First-principles data

HSE06 predicts that monoclinic LaYLu4N6 (#5) has a calculated VBM–CBM gap of 1.0 eV.
HSE06 predicts that the (10-10) surface plane of rhombohedral Mg5Bi (#155) (thickness t = 4.8 Å) has a work function of 3.6 eV.
SevenNet-l3i5 (machine-learned potential) predicts that a silicon-on-carbon substitution (Si_C) (next to 3 Hf and 3 Zr) in rhombohedral Hf3ZrC2N2 (#160) (1/8 substitution) has a substitution energy of 2.9 eV.
HSEsol predicts that monoclinic Zr3Ta2C5 (#12) has a calculated VBM–CBM gap of 0.0 eV.
PBEsol predicts that a gallium-on-platinum substitution (Ga_Pt) in L12 MnPt3 (#221) (1/24 substitution) has a substitution energy of -0.9 eV.
BEEF-vdW gives orthorhombic Ni5AuInCo (#71) a near-Fermi-level density of states (DOS, window half-width ≈ 0.4 eV) of 1.156 states/eV per atom, an electron spin polarization in an energy window around E_F of -55.66 % and a maximum local spin moment of 1.837 μB.
PET-OMat-S (machine-learned potential) predicts that cubic NiCuZnAl (#216) has a lowest zone-centre optic mode frequency (negative when imaginary) of 147.9 cm⁻¹.
PBEsol predicts that the (110) surface plane of tetragonal AuSn4 (#88) (thickness t = 4.4 Å) has a work function of 4.3 eV.
r2SCAN predicts that a neutral cobalt vacancy defect (Vac_Co) in tetragonal Mg2Rh5CoB2 (#127) (40-atom supercell) has an average outward breathing displacement of the defect's nearest neighbours of -0.041 Å and a largest host-atom relaxation distance of 0.116 Å.
PBEsol predicts that the (100) surface of Ta8Nb5 (P-1) (15.7 Å film) has a work function of 4.2 eV.
r2SCAN predicts that the (10-10) surface of Mo2C (P-31m) (18.0 Å film) has a near-Fermi-level density of states (DOS, window half-width ≈ 0.2 eV) of 0.699 states/eV per atom.
r²SCAN+D3(BJ) predicts that monoclinic Hf2S3Se (#6) has an a-axis length of 5.986 Å, a b lattice parameter of 3.661 Å and a c lattice constant of 6.334 Å.
r2SCAN gives an iron-on-nickel substitution (Fe_Ni) in monoclinic Co2NiB (#5) (1/8 substitution) a near-Fermi-level density of states (DOS, window half-width ≈ 0.4 eV) of 0.678 states/eV per atom, an electron spin polarization in an energy window around E_F of -49.32 %, a total spin magnetic moment of the cell of 29.14 μB and a maximum local spin moment of 2.782 μB.
r2SCAN predicts that the (001) surface plane of monoclinic Rh2Ga5 (#15) (thickness t = 10.7 Å) has a work function of 4.2 eV.
TM predicts that the (001) surface plane of tetragonal Sc2FeAl4Ge2 (#139) (thickness t = 9.4 Å) (remark: doubtful) has a near-Fermi-level density of states (DOS, window half-width ≈ 0.2 eV) of 0.325 states/eV per atom.
PBEsol gives Ca4Au6In2AlGa7 (I-42m) an E_form of -0.6 eV atom⁻¹.